First-principles data

| compound | symmetry | case | theory | remark | result |
|---|---|---|---|---|---|
| clean Si(100)-p(2×2) with buckled dimers | - | surface Si atom (bonded to 3 Si, and to I of the adsorbate; 0.5 Å below the adsorbate-free surface's top heavy atom) beside intact adsorbed SiI4, at a coverage of 0.85/nm² | r2SCAN on r2SCAN+rVV10 geometries | at best metastable, as a reacted form is lower | Bader charge of Si (ground state) -0.19 e; Bader charge of Si (with the core hole, counting its charge) -0.95 e |
| 4H-SiC | P6₃mc | F substituting for C, 4H polytype, -1 charge state, C site with 4 Si neighbors at 1.88–1.90 Å | r2SCAN | - | Bader charge of Si (one atom 1.6 Å from the defect's centre) 2.85 e; Bader charge of Si (mean over 2 atoms 2.4 Å from the defect's centre) 2.05 e; Bader charge of Si (one atom 2.5 Å from the defect's centre) 1.93 e; Bader charge of C (mean over 3 atoms 2.6 Å from the defect's centre) -2.77 e; Bader charge of C (one atom 2.9 Å from the defect's centre) -2.74 e; Bader charge of Si (mean over 2 atoms 3.0 Å from the defect's centre) 2.73 e |
| SiO₂(101) (α-cristobalite, single SiOH: 4.9 nm⁻²) | - | Si atom (in C3H9O3Si; bonded to 3 O, and to O of the surface) of the adsorbed product of the step O-H* + SiPh(OMe)3 → O-Si(OMe)3* + C6H6, at a coverage of 0.61/nm² | r2SCAN on r2SCAN+rVV10 geometries | the product may have lower forms | Bader charge of Si (ground state) 3.21 e; Bader charge of Si (with the core hole, counting its charge) 3.45 e; adsorbate's gain of Bader electrons with the core hole (which overstates the charge transfer) 0.21 |
| bare β-Si3N4(0001) | - | surface Si atom (bonded to 4 N; 0.6 Å below the adsorbate-free surface's top heavy atom) beside reacted WF6 (split into F4W (on N and Si) and 2 × F (on Si)), coverage 0.67 per nm² | r2SCAN on r2SCAN+rVV10 geometries | the surface is metastable, as it has a lower form; other products may be lower | Bader charge of Si (ground state) 2.94 e; Bader charge of Si (with the core hole, counting its charge) 2.60 e |